* amorphous InGaZnO4, O atom (bonded to 1 In, 1 Ga and 1 Zn; 3.06 Å from the defect) at interstitial H (charge +1; as a hydroxyl; nearest metals Zn at 2.3 Å, Zn at 2.3 Å, Zn at 2.6 Å, Zn at 2.6 Å and In at 2.8 Å): HSE06 on r²SCAN geometries (remark: such values missed their lab check; a learned potential made the glass) electric quadrupole coupling constant C_Q of the O-17 nucleus 4.02 MHz